Computed values

amorphous Al2O3 with 7.2 OH per nm², reaction HfI4 → HfI3* + I*, 1.11 nm² cell, gas at 10 Pa; transition-state theory on optB88-vdW//r2SCAN+rVV10 (remark: r2SCAN+rVV10 missed its lab check on sticking probabilities; includes a surface proton's move; one patch of a glass that a learned potential made; other bonds change too; the slab has a lower form); log10 of the rate constant of the reaction from the adsorbed state in s⁻¹ (250 °C) 10.7
amorphous InGaO_x (In/Ga = 1/2), O atom (bonded to 1 In and 2 Ga at 1.83 to 2.14 Å), defect-free, melt-quenched sample 2; LAK on r2SCAN geometries (remark: such values missed their lab check; a learned potential made the glass); quadrupole coupling C_Q of ¹⁷O 4.99 MHz
pair of neutral Mg and As atoms in vacuum, head-on approach along the lowest potential curve found, at the stated c.m. energy; scalar-relativistic Hartree-Fock (remark: not checked against measurements); distance of closest approach (at 1 eV) 2.130 Å; distance of closest approach (at 3 eV) 1.913 Å; distance of closest approach (at 10 eV) 1.577 Å; distance of closest approach (at 30 eV) 1.223 Å; distance of closest approach (at 100 eV) 0.908 Å; distance of closest approach (at 300 eV) 0.687 Å
a-Si3N4 surface bearing 4.3 NH2 groups and 4.3 NH groups per nm², reaction C7H5O2* + H* → C6H6 + CO2* at a full inhibitor layer of benzoic acid (bound by PhCOOH + NH2* → C7H5O2* + NH3; 4.3 per nm²), surface cell area 1.16 nm²; r2SCAN+rVV10 (remark: one patch of a glass that a learned potential made; the slab has a lower form); Bader charge of the reacting N atom at the transition state -2.25 e; Bader charge of the reacting H atom at the transition state 0.15 e
amorphous SiO2 with 4.1 OH per nm², reaction Mo(CO)6 → Mo(CO)5* + CO at a full inhibitor layer of methanesulfonic acid (bound by MeSO3H + OH* → CH3SO3* + H2O; 3.4 per nm²), 1.45 nm² cell, gas at 10 Pa; transition-state theory on r2SCAN+rVV10 (remark: not checked against measurements; one patch of a glass that a learned potential made; the slab has a lower form; with estimated vibrations); log10 of the prefactor of the reaction from the adsorbed state in s⁻¹ (250 °C) 12.1; log10 of the rate constant of the reaction from the adsorbed state in s⁻¹ (250 °C) -7.2
clean Cu(111), ordered monolayer of the amine C8H19N (R-NH2 → RNH2*, R = octyl); rev-vdW-DF2 (remark: not checked against measurements; a small difference, which magnifies errors); reaction energy per added molecule (on going from 3.64 to 4.55 per nm², negative if favourable) -1.0 eV
4H-CSi, O_i, 4H, q = -2, n_def = 1×10²⁰ cm⁻³, without phonon-carrier scattering, isotropic average; PBEsol (partly with r2SCAN force constants) + T-matrix and Boltzmann transport (remark: the same calculation in r2SCAN missed its lab check on dopants that give free carriers; the defect's scattering is probably a little low); reduction of the lattice thermal conductivity at 300 K 40 %; added thermal resistivity at 300 K 1.6 m K/kW
aqueous cleavage of the Zn-O bond of Zn(OH)(H2O)2-OZn(OH)(H2O)2 (a cluster model of an oxide of In, Ga, Zn or Sn, such as IGZO or ITO) by oxalic acid, explicit solvation by 3 further H2O, 1 mol dm⁻³ etchant, mechanism in which the metal first coordinates the new ligand; LC-ωPBE-D3(BJ)/SMD//B3LYP-D4 (remark: this method missed its lab check; includes the metal's uptake of water; the metal may hold too few waters; forms with a further bridge, which can be much lower, were left out); Gibbs energy of the reactant complex relative to the separated reactants (25 °C) -76.0 kJ/mol; Gibbs energy of the first transition state relative to the separated reactants (Zn-O forms, 25 °C) -59.7 kJ/mol; Gibbs energy of the first intermediate relative to the separated reactants (with the bond whole and a new group other than water on the metal, 25 °C) -77.8 kJ/mol; Gibbs energy of the second transition state relative to the separated reactants (Zn-O forms, 25 °C) -71.1 kJ/mol; Gibbs energy of the second intermediate relative to the separated reactants (with the bond whole and a new group other than water on the metal, 25 °C) -93.7 kJ/mol; Gibbs energy of the third transition state relative to the separated reactants (Zn-O breaks, 25 °C) -71.5 kJ/mol
freestanding single-vacancy graphene (one C removed) with one F atom on it; r2SCAN+rVV10 (remark: r2SCAN+rVV10 missed the one such barrier measured); energy relative to the free atom (at the transition state for passing through) -1.69 eV; energy relative to ½ F2 (at the transition state for passing through) -0.85 eV
a 5-atom Ru cluster on bare RuAl(110), unreacted with the surface; DFT-PBEsol (remark: the same calculation in r2SCAN+rVV10 missed its lab check); energy of the heaped or upright form less the flat-lying form 0.81 eV
Cu/Re/Cu via interface, fcc Cu(111) on both sides, with 4 atomic planes of hcp Re(0001), bottom/middle/top, surface cell ratio 16:13:16, ε_max = 1.1%, in-plane rotation of close-packed rows between adjacent crystals 14° (lower interface), 14° (upper interface), leads co-oriented; PBEsol + Landauer transport (remark: the same calculation in r2SCAN missed its lab check on sharp joins of pure metals; an idealized interface); specific resistance 2.28 fΩ m²; mean electron reflection probability 71.8 %; Landauer conductance per area 0.3145 ×10¹⁵ S/m²
one magnesium atom incorporated on the platinum sublattice of PtSi at 1.0 Å below the silicon-terminated (011) face, lattice constants ordered b < a < c, magnesium displaced from the site upon relaxation; r2SCAN+rVV10 on rescaled rev-vdW-DF2 geometries (remark: the same calculation in rev-vdW-DF2 missed its lab check on pure metals); substitution energy (Mg taken from solid Mg, Pt returned to solid Pt) 0.74 eV; segregation energy (from the like site 4.0 Å deep, negative if this site is favored) -1.02 eV
the gas-phase abstraction MoO2F2 + CH3 → MoO2F + CH3F; transition-state theory with Eckart tunneling on r2SCAN-D4//ωB97X-D3(BJ) (remark: not checked against measurements); log10 of the rate constant in cm³ molecule⁻¹ s⁻¹ (100 °C, high-pressure limit) -25.5; log10 of the rate constant in cm³ molecule⁻¹ s⁻¹ (200 °C, high-pressure limit) -22.6; log10 of the rate constant in cm³ molecule⁻¹ s⁻¹ (300 °C, high-pressure limit) -20.8; log10 of the rate constant in cm³ molecule⁻¹ s⁻¹ (400 °C, high-pressure limit) -19.6
HN(CH3)2(ads) on Mo3Si(110) with Si termination; r2SCAN+rVV10//rev-vdW-DF2 (remark: the same calculation in rev-vdW-DF2 missed its lab check); adsorption energy (negative if bound) -1.30 eV; formation energy (against CH4(g), NH3(g) and H2(g)) 0.81 eV
otherwise clean Si(001)-(2×1) surface, loss peak (mostly the Ge-H stretch of GeH bonded to three Si; the higher in wavenumber of 2 such) in the infrared difference spectrum (after less before, reacting groups only, field normal to the surface, 20 cm-1 line width) of the step H* + H* → H2(g) (at neighbouring atoms of two dimers in one row (Ge-H and Ge-H)), 2.4 nm² surface cell; r2SCAN+rVV10 (remark: not checked against measurements; this method's intensities are noisy on Si and Ge, and weak ones by twofold or more; the product may have lower forms); infrared intensity lost (per cell, as that of one line of the same height) 22 km/mol
gaseous SnF(OH), name: fluoro(hydroxo)tin; binary-encounter-Bethe (BEB) theory on Hartree-Fock orbitals with an ωB97M-V threshold (remark: not checked against measurements); total electron-impact ionization cross section at 12 eV 0.182 Å²; total electron-impact ionization cross section at 15 eV 0.693 Å²; total electron-impact ionization cross section at 20 eV 1.91 Å²; total electron-impact ionization cross section at 30 eV 3.85 Å²; total electron-impact ionization cross section at 50 eV 5.52 Å²; total electron-impact ionization cross section at 70 eV 6.02 Å²